aqueous process yielding Si(OH)2(CH2CH2CF3)(OP(O)(OH)2) + SiH3(OH) from H3PO4 + Si(OH)2(OSiH3)(CH2CH2CF3), undissociated solutes at 1 mol L⁻¹ in pure water, no explicit solvent molecules; PBE0-D3(BJ)/SMD//B3LYP-D4 (remark: checked against only a few measurements); Gibbs energy of reaction at 25 °C 10.4 kJ/mol
CH3CH2OH* → CH2CH2OH* + H* on Ru(0001) precovered with 11.8 F/nm², surface cell area 1.02 nm²; harmonic transition-state theory on optB88-vdW//rev-vdW-DF2 (remark: the same calculation in rev-vdW-DF2 missed its lab check on clean surfaces' barriers; the barrier may be too high, as the path starts above the reactants' lowest state; any barrier to entering the layer is left out); log10 of the reaction probability per collision from the gas (300 °C, if the layer doesn't block it) -6.9
amorphous In-Zn-O with In:Zn = 1:2, In atom (bonded to 6 O; 2.79 Å from the defect) at interstitial H (charge -1; as a hydroxyl; nearest metals Zn at 2.5 Å, In at 2.8 Å, Zn at 2.9 Å, Zn at 3.1 Å and In at 3.1 Å); HSE06 on r²SCAN geometries (remark: such values missed their lab check, which had only other elements; a learned potential made the glass; it may ionize in a larger cell; metals trap two of the electrons, and in HSE06 such forms are almost never as stable as charge +1); quadrupole coupling C_Q of ¹¹⁵In -197 MHz
am-Al2O3 with a surface OH concentration of 7.2 per nm², C atom (bonded to 3 H and C; one of 3 alike) of intact adsorbed tBuCOOH, 0.90 nm⁻² coverage; PBEsol ΔSCF on r²SCAN+rVV10 geometries (remark: not checked against measurements; one small patch, and a learned potential made the glass; the surface is metastable, as it has a lower form); core-level C 1s binding-energy shift (relative to C bonded to 3 H and C in gaseous tBuCOOH, a mean over 3 such atoms) -0.28 eV
Si(100)-(2×1) where each dimer bears one OH on one atom and one H on the other, the OH all on the same side of the row, one impact of a neutral 25 eV Ar atom, θi = 0°, aimed at a spot 0.1 Å from the highest-lying Si atom, trajectory line 0.97 Å from H lying 2.0 Å above the top and 0.73 Å from O lying 1.5 Å above the top, T = 0 K, depth counted down from the host's highest atom, negative above it; r²SCAN molecular dynamics (remark: the total energy wasn't well conserved; one trajectory, not a mean); kinetic energy of the slab (at 39.3 fs) 13.14 eV; kinetic energy of the slab (at 53 fs) 13.29 eV; kinetic energy of the slab (at 128.1 fs) 6.61 eV; kinetic energy of the slab (at 209.5 fs) 7.27 eV; kinetic energy of the slab (at 247.2 fs) 7.50 eV; kinetic energy of the slab (at 313.6 fs) 5.61 eV
CH3O on MeCp-covered Rh(211) (MeCp coverage 1.7 nm⁻²), surface cell area 1.78 nm²; r²SCAN+rVV10//rev-vdW-DF2 (remark: the same calculation in rev-vdW-DF2 missed its lab check on clean surfaces; the layer has a lower arrangement that the search missed; the slab's lower magnetic state isn't used); formation energy (against CH4(g), H2O(g) and H2(g)) 0.47 eV
RhSi (space group Pnma), Mo migration by the vacancy mechanism, on Rh's site, paired with a vacancy of Rh, axes b < a < c; optB86b-vdW on r²SCAN geometries (remark: not checked against measurements); solute-vacancy binding energy (positive if they attract) 0.23 eV
parallel-stacked bilayer MgI2 (AbC AbC), stacking written from the bottom layer up, anion sites capitalized; optB86b-vdW (remark: not checked against measurements); valence band maximum relative to the vacuum above -6.487 eV; conduction band minimum relative to the vacuum above -2.878 eV
tetragonal rutile tin dioxide, Cr substitutional on Sn, charge 0, spin 1, about D2h symmetry, nucleus: Sn with 6 O at 2.05 to 2.08 Å, 3.16 Å from the atom with the most spin, mean of 2 alike; DD-PBE0 on HSE06 geometries (remark: the isotropic part lacks core polarization); isotropic ¹¹⁹Sn hyperfine coupling a -175 MHz; axial ¹¹⁹Sn hyperfine coupling b (A∥ = a + 2b) -4.22 MHz
amorphous Ir45Ta55 with one Ir atom replaced by Ga, averaged over sites; r²SCAN (remark: not checked against measurements; a learned potential made the glass; only 2 sites gave a value; sites were chosen for an easy hop of the host's atom); binding energy to a neighbouring Ir vacancy (positive if they attract) -0.09 eV; barrier to hop into a neighbouring Ir vacancy 0.82 eV
gaseous LaCl3(NMe3), name: trichloro(trimethylamine)lanthanum; ωB97M-V without VV10//ωB97X-D3(BJ) (remark: not checked against measurements); mean static electronic polarizability 19.8 Å³
the aqueous half-reaction [As(C2O4)(OH)4]⁻ + 2 e⁻ ⇌ [AsO2(C2O4)]³⁻ + 2 H2O, ligand, in any protonation state: oxalate; PBE0-D3(BJ)/SMD//B3LYP-D4 with no outer waters and a literature proton hydration energy (remark: the same calculation in ωB97M-V/SMD missed its lab check; the method's mean absolute error on like measurements is 0.38 V); standard reduction potential vs SHE -0.49 V
bare Ir(111), loss peak (mostly the C-H stretch of CH3 bonded to N; the higher in wavenumber of 2 such) in the infrared difference spectrum (after less before, reacting groups only, field normal to the surface, 20 cm-1 line width) of the step SiMe3* → SiMe2* + Me* (earlier: SiMe3(NMe2) dissociates at its bond to NMe2), 1.0 nm² cell; r²SCAN+rVV10 (remark: such values missed their lab check in r2SCAN+rVV10; the product may have lower forms); harmonic wavenumber 3021 cm-1
Hf0.75Zr0.25O2 (polar orthorhombic Pca2₁) doped with Mg on 3.12% of the cation sublattice and charge-balanced by vacancies on 1.56% of O sites, fully relaxed, one Hf23Zr8MgO63 SQS, uniform switching through the tetragonal P4_2/nmc structure; r²SCAN (remark: not checked against measurements); switching barrier 57.5 meV per formula unit; energy of the reversed state relative to the start, with the dopants left in place 9.2 meV per formula unit; spontaneous polarization (half the charge switched along c) 48.5 μC/cm²
gas-phase silylation Cu(iPr-amd) + Si2Cl6 → Cu(SiCl3) + SiCl3N(C(CH3)(NCH(CH3)2))(CH(CH3)2), iPr-amd: N,N'-diisopropylacetamidinate; PBE0-D3(BJ)//ωB97X-D3(BJ) (remark: not checked against measurements); reaction enthalpy at 298 K -100.8 kJ/mol
non-crystalline Ga2O3, O atom (bonded to 3 Ga; 3.90 Å from the defect) at interstitial H (charge +1; as a hydroxyl; nearest metals Ga at 2.4 Å, Ga at 2.4 Å, Ga at 2.6 Å, Ga at 2.7 Å and Ga at 3.4 Å); r²SCAN (remark: such values missed their lab check; a learned potential made the glass); quadrupole coupling C_Q of ¹⁷O 5.47 MHz; field-gradient asymmetry η 0.46
sinoite (disilicon dinitride oxide), P substitutional on Si; DD-RSH-CAM (remark: this charge state isn't settled); distance from the P atom to its nearest neighbour, N (charge -5) 1.79 Å; displacement of the P atom from the lattice site (charge -5) 2.39 Å
bimolecular surface reaction of WF6 and SiH3 adsorbates to WF5 and SiH3F adsorbates on the (110) face of tungsten; harmonic transition-state theory on optB88-vdW//rev-vdW-DF2 (remark: the same calculation in rev-vdW-DF2 missed its lab check on barriers; an adsorbed state has a lower form, perhaps behind a barrier; DFT didn't follow the whole path); log10 of the forward rate constant in s⁻¹ (200 °C, per site at unit coverages) 12.7; log10 of the forward rate constant in s⁻¹ (300 °C, per site at unit coverages) 12.6; log10 of the forward rate constant in s⁻¹ (400 °C, per site at unit coverages) 12.6
hydroxylated bixbyite Y2O3(111), with 3.1 bridging OH per nm², etch step *Y + *OH + HCl(g) + H2O(g) → *Y-Cl + H2O(g) + H2O(g) (HCl turning OH into H2O, with H2O as the proton's relay), 1.94 nm² surface cell; r²SCAN+rVV10 (remark: not checked against measurements); co-adsorption energy of both molecules before reaction (negative if bound) -1.09 eV; reaction energy (from the separated reactants to the separated products) -1.10 eV; reaction energy (from the separated reactants to the adsorbed products, before desorption) -2.82 eV; desorption energy of both gaseous products 1.72 eV
Ga(OH)F(H2O)–NHGa(OH)2(H2O) + H3O⁺(aq) (Ga–N acid hydrolysis, GaN cluster model), 3 additional explicit water molecules, 1 M etchant, hydrolysis; ωB97M-V/SMD//B3LYP-D4 (remark: this method missed its lab check; the metal has fewer neighbors than in many solids, so may react far more easily than its film; the metal may hold too few waters; ωB97M-V's barriers on metals are below measured ones; forms with a further bridge, which can be much lower, were left out); gas-phase electronic part of the Gibbs energy barrier at 25 °C 67.9 kJ/mol; continuum solvation part of the Gibbs energy barrier at 25 °C 23.2 kJ/mol; zero-point part of the Gibbs energy barrier at 25 °C -13.2 kJ/mol; thermal enthalpy part of the Gibbs energy barrier at 25 °C 2.5 kJ/mol; entropic (-TΔS) part of the Gibbs energy barrier at 25 °C -8.4 kJ/mol
monoclinic HfO2(001) between TiN(111) electrodes, added O atom (bonded to 1 Hf at 1.97 Å and 3 Ti at 2.01 to 2.09 Å; 0.9 Å outside the electrode's outer plane) at interstitial O (0.9 Å outside the electrode's outer plane) in a stack; PBEsol ΔSCF on r²SCAN geometries (remark: atoms' shifts narrowly missed their lab check; one small model of the interface; the oxide's binding energies are probably too high); core-level O 1s binding energy (from the Fermi level, calibrated to one measured line) 531.31 eV
GeTe (space group R3m), polar rhombohedral structure, in hydrostatic tension; HSE06 on r²SCAN geometries (remark: on a coarse k-mesh that may miss the band edges); band gap (at r2SCAN's highest stress) 0.93 eV
reaction Hf(MeCp)(NH)* → Hf(MeCp)N* + H* on Hf/N-terminated HfN(100); r²SCAN+rVV10//rev-vdW-DF2 (remark: this method puts whole depositions too far uphill); reaction energy (each species adsorbed separately) 0.35 eV
amorphous InGaZnO4 with 6.9 OH per nm², surface O atom (bonded to Ga, and to Zr of the adsorbate; 0.3 Å below the adsorbate-free surface's top heavy atom) beside the adsorbed product of the step O-H* + O-Zr(C5H5)(NMe2)2* → (O)2Zr(C5H5)(NMe2)* + HNMe2 (earlier: ZrCp(NMe2)3 binds at O-H and loses NMe2 as HNMe2), coverage 0.86 per nm²; PBEsol ΔSCF on r²SCAN+rVV10 geometries (remark: its lab check passed, but had no case like this; one small patch, and a learned potential made the glass; the surface is metastable, as it has a lower form; the product may have lower forms); core-level O 1s binding energy (from the vacuum level of the adsorbate-free surface, calibrated to one measured line) 534.59 eV; core-level O 1s binding-energy shift (relative to the substrate's own line) -0.06 eV